{"formula": "Sn3Pd2IrLa3(10-10) surface", "sg": "P-62m", "case": "6.5 Å thick", "xc": "r²SCAN", "mean NN distance [Å]": 2.848, "film thickness (nucleus to nucleus) [Å]": 5.150, "shortest interatomic distance [Å]": 2.727}
{"formula": "ZnAg2SiO4(100) surface", "sg": "I-4", "case": "9.9 Å thick", "xc": "r²SCAN", "mean NN distance [Å]": 1.823, "film thickness (nucleus to nucleus) [Å]": 8.931, "shortest interatomic distance [Å]": 1.615}
{"formula": "ordered SnS0.5Se0.5", "sg": "Pmc2_1", "case": "two-dimensional crystal, 2 layers thick", "xc": "r2SCAN+rVV10", "mean NN distance [Å]": 2.649, "thickness d from the bottommost to the topmost atom [Å]": 8.615, "mean interlayer distance [Å]": 5.681}
{"formula": "Ti3Sb(111) surface", "sg": "Pm-3m", "case": "11.8 Å thick", "xc": "GGA-PBEsol", "mean NN distance [Å]": 2.788, "film thickness (nucleus to nucleus) [Å]": 10.01, "shortest interatomic distance [Å]": 2.736}
{"formula": "ordered ZnSe0.6Te0.4(11-20) surface", "sg": "R3m", "case": "6.2 Å thick", "xc": "HSE", "mean NN distance [Å]": 2.474, "film thickness (nucleus to nucleus) [Å]": 4.771, "shortest interatomic distance [Å]": 2.395}
{"formula": "Ga2CuHf2(100) surface", "sg": "P4/mbm", "case": "12.7 Å thick", "xc": "r²SCAN", "mean NN distance [Å]": 2.598, "film thickness (nucleus to nucleus) [Å]": 12.22, "shortest interatomic distance [Å]": 2.408}
{"formula": "Ni2Pt4Co3", "case": "(100)-oriented film, thickness ≈ 8 Å, indices referred to the ordered cell, Cu substituted for the outermost Pt", "xc": "GGA-PBEsol", "mean NN distance [Å]": 2.455, "thickness d from the bottommost to the topmost atom [Å]": 6.214, "separation between a replacement atom and the closest atom in the rest of the thin film [Å]": 2.463}
{"formula": "BaCu4As2", "sg": "R-3m", "case": "(10-10) surface, 4.8 Å film", "xc": "GGA-PBEsol", "mean NN distance [Å]": 2.485, "film thickness (nucleus to nucleus) [Å]": 3.953, "shortest interatomic distance [Å]": 2.285}
{"formula": "Si3C2Ge", "sg": "Pmn21", "case": "(110) surface, 8.9 Å film", "xc": "r²SCAN", "mean NN distance [Å]": 1.944, "film thickness (nucleus to nucleus) [Å]": 8.000, "shortest interatomic distance [Å]": 1.769}
{"formula": "MgCa2S3(10-10) surface", "sg": "P-3m1", "case": "10.1 Å thick", "xc": "HSE", "mean NN distance [Å]": 2.592, "film thickness (nucleus to nucleus) [Å]": 9.732, "shortest interatomic distance [Å]": 2.393}
{"formula": "Mo3NbTa2(110) surface", "sg": "P4/mmm", "case": "9.0 Å thick", "xc": "r²SCAN", "mean NN distance [Å]": 2.721, "film thickness (nucleus to nucleus) [Å]": 6.768, "shortest interatomic distance [Å]": 2.695}
{"formula": "WNb3Se8", "sg": "Cm", "case": "two-dimensional crystal, 1-layer", "xc": "r2SCAN+D3(BJ)", "mean NN distance [Å]": 2.570, "thickness d from the bottommost to the topmost atom [Å]": 3.364, "unit-cell edge length a [Å]": 3.424, "lattice constant b [Å]": 11.88}
{"formula": "SnMgNa2Se4(100) surface", "sg": "I-4", "case": "13.8 Å thick", "xc": "GGA-PBEsol", "mean NN distance [Å]": 2.625, "film thickness (nucleus to nucleus) [Å]": 13.18, "shortest interatomic distance [Å]": 2.460}
{"formula": "HgRbSbSe3(001) surface", "sg": "P2_1/c", "case": "8.4 Å thick", "xc": "HSE", "mean NN distance [Å]": 2.682, "film thickness (nucleus to nucleus) [Å]": 8.992, "shortest interatomic distance [Å]": 2.435}
{"formula": "ordered In0.8Al0.2As(100) surface", "sg": "I-4", "case": "19.0 Å thick", "xc": "r²SCAN", "mean NN distance [Å]": 2.577, "film thickness (nucleus to nucleus) [Å]": 17.77, "shortest interatomic distance [Å]": 2.459}
{"formula": "Zn4AgLa5(110) surface", "sg": "P4/mmm", "case": "10.5 Å thick", "xc": "r²SCAN", "mean NN distance [Å]": 3.133, "film thickness (nucleus to nucleus) [Å]": 8.096, "shortest interatomic distance [Å]": 3.077}